DFT results

antipolar Pbca-ZrO2 with 1.56% O-site vacancies that are not charge-compensated, sharing the in-plane lattice of the polar phase's (111) film at +2% biaxial strain, in the orientation where its own energy is lowest, Zr32O63 computational cell / r2SCAN+rVV10 / Zr effective coordination number 6.7 / average bond length lav of Zr 2.162 Å / O effective coordination number 3.4 / average bond length lav of O 2.161 Å